Within BEEF-vdW, LaY2Fe4Ni5 (C2) is found to have a magnetic moment per atom of 0.8 μB/atom.
A neutral S monovacancy (site 3 of 4) in Hf2SnS4Se2 (No. 156) (36-atom cell, from the pure elements) was studied in rVV10, where its E_form equals 1.4 eV.
Within hybrid DFT (HSE06), a Sc-on-Co substitution in delafossite PdCoO2 (No. 166) (1 in 7) is found to have a density of states N(E) averaged over approximately E_F ± 0.4 eV of 0.087 states/eV per atom.
A Sb-on-Sn substitution (site 1 of 6) in ordered Sn0.6Ge0.4 (No. 5) (1 in 18) was studied in DFT (r2SCAN), where its substitution energy E_sub equals 0.3 eV.
A (010)-cut slab of Pd8AgZn2 (about 10 Å thick (on the ordered crystal's own axes)) was studied in vdW-DF-cx, where its electron work function equals 4.9 eV.
Within optB88-vdW, PtGe2 (No. 225) is found to have a density of states N(E) averaged over approximately E_F ± 0.2 eV of 0.457 states/eV per atom and a Fermi-surface average of v_F of 7.278 10⁵ m/s.
The (110) surface of Ti3IrO (Cmcm) (8.6 Å film) was studied in r²SCAN+rVV10, where its density of states N(E) averaged over approximately E_F ± 0.4 eV equals 0.733 states/eV per atom.
the pyrite-type PtO2 (001) surface (9.8 Å film) was studied in DFT (r2SCAN), where its specific surface energy equals 1.8 J m-2.